DFT results

formula & space group & functional & result \\
\hline
monoclinic KSi$_{2}$O$_{4}$(OH) & C2/m, no. 12 & DFT-r2SCAN & mean atoms-in-molecules (AIM) basin volume for K 20.4 Å^3; mean atoms-in-molecules (AIM) basin volume for H 1.2 Å^3; mean atoms-in-molecules (AIM) basin volume for Si 2.8 Å^3; mean atoms-in-molecules (AIM) basin volume for O 18.5 Å^3 \\
tetragonal Ca$_{5}$Pt$_{2}$Sn & I4/mcm, no. 140 & DFT-r2SCAN & Fermi-level DOS projected onto Ca 3d orbitals (per eV per Ca atom) 0.36; Fermi-level DOS projected onto Pt 5d orbitals (per eV per Pt atom) 0.12; Fermi-level DOS projected onto Sn 5s orbitals (per eV per Sn atom) 0.032; Fermi-level DOS projected onto Sn 5p orbitals (per eV per Sn atom) 0.48 \\
orthorhombic RbAg$_{2}$AsSe$_{4}$ & I222, no. 23 & r2SCAN+rVV10 & electron effective mass along [001] 0.62 m_0; m$_{e}$* along a 0.73 m_0; m$_{e}$*[010] 0.78 m_0 \\
orthorhombic CoIr$_{6}$Ga$_{5}$ & Immm, no. 71 & DFT-r2SCAN & Ga 4p PDOS per atom integrated over occupied states 2.2; DOS-weighted average of E − E$_{F}$ over occupied Ga 4p states -5.38 eV \\